crystal  space group  case  method  remark  result  observed
Cr2Pd9Zn  P4/mmm  Fe substituting for Cr, 1 in 8  r2SCAN  not the ground state  density of states within about 0.4 eV of the Fermi level 1.054 states/eV per atom; spin polarisation near the Fermi level 29.36 %; largest spin moment on one atom 3.505 μB  -
ZrTa4C5  I4/mmm  (110) surface, 9.0 Å film  r2SCAN  -  work function 3.3 eV  Ta0.8Zr0.2C (alloy): work function 4.01 eV (polycrystal, 1800 K, effective work function for A = 120 A/cm2/K2, vacuum hot-pressed, thermionic emission)
BaPd5Ga2  Immm  -  PET-OMat-S (machine-learned potential)  -  formation energy -0.6 eV per atom  -
CoPt3  P4/mmm  (110) surface, 3.8 Å film  r2SCAN  -  surface energy 2.2 J/m²  -
K2WCl4Br2  I4/m  neutral tungsten-on-bromine antisite defect, 36-atom cell  r2SCAN  -  mean outward shift of the defect site's first shell of neighbours -1.522 Å; largest shift of a host atom 1.522 Å  -
Cd4AsSe2I  I-42m  (100) surface, 15.6 Å film  HISS  -  electron affinity 3.7 eV  -
MgCd2SeTe2  C2  neutral Li interstitial, 24-atom cell, from the pure elements  PBEsol  -  formation energy -0.4 eV  -
KGeH3  Pmn21  neutral hydrogen vacancy (site 2 of 2), 40-atom cell  HISS  -  calculated gap between filled and empty levels 2.046 eV; net spin moment of the cell 1 μB; largest spin moment on one atom 0.072 μB  -
Tl3TaS4  I-43m  -  DD-r2SCANH  -  calculated widest gap near the Fermi level 3.628 eV; calculated gap between filled and empty levels 3.628 eV  optical gap 2.6 eV (optical transmittance edge)
InGa4AsSb4  Cm  neutral gallium vacancy (site 1 of 4), 30-atom cell, from the pure elements  PBEsol  doubtful  formation energy 1.8 eV  -
MgGaAs  C2  (001) surface, 7.5 Å film  WC  doubtful: it includes the strain energy of another functional's geometry  surface energy 0.4 J/m²  -
Nb4Mo  I4/m  (101) surface, 8.8 Å film  TASK  -  work function 3.1 eV  -
Au2In2SnBi  R3m  neutral Sn-on-Bi antisite, 24-atom cell  HSE06  -  density of states within about 0.4 eV of the Fermi level 0.330 states/eV per atom  -
Nb4MnFe3  Im-3m  -  LDA  -  density of states within about 0.4 eV of the Fermi level 1.015 states/eV per atom; spin polarisation near the Fermi level 39.35 %; largest spin moment on one atom 1.053 μB  -
NbRh5  Cmmm  (100) surface, 7.7 Å film  PBEsol  -  density of states within about 0.2 eV of the Fermi level 1.349 states/eV per atom  -
TiRh3  Pm-3m  Cu substituting for Rh, 16.7% Cu  HSE06  -  density of states within about 0.4 eV of the Fermi level 0.558 states/eV per atom  -
Sc4C2SSe  P-6m2  (11-20) surface, 6.9 Å film  HSE06  -  ionization energy 4.6 eV  -
Ti5NbAl6  Immm  (001) surface, 17.8 Å film  r2SCAN+SOC  doubtful: it includes the strain energy of another functional's geometry  surface energy 1.8 J/m²  -
Rh7In  Fm-3m  cadmium-on-indium substitution, 1 in 4  r2SCAN  -  density of states within about 0.4 eV of the Fermi level 1.038 states/eV per atom  -
ordered PtS0.5Te1.5  C2/m  -  SevenNet-l3i5 (machine-learned potential)  doubtful: it includes the strain energy of another functional's geometry  formation energy -0.4 eV per atom  -
HfSnTe2  P4mm  -  optB88-vdW  doubtful: the cell and its end members may not have kept one structure  energy of mixing from HfTe and SnTe in the P4/nmm structure 236.4 meV/atom  -
CdZn3Se2Te2  P3m1  (11-20) surface, 4.2 Å film  HISS  -  electron affinity 2.9 eV  -
Y4ZnPdAu2Al8  Cm  -  r2SCAN  -  density of states within about 0.4 eV of the Fermi level 0.335 states/eV per atom; energy of mixing from Y2PdAuAl4 and Y2ZnAuAl4 in the Amm2 structure -2.951 meV/atom  -
MnFe2Ni2  R-3m  -  r2SCAN+rVV10  -  volume 12 Å³ per atom  -